| Compound | Space group | Theory | Volume [Å³/atom] |
|---|---|---|---|
| Cd3ZnTe2Se2 | Pm | PBE+D4 | 30.2 |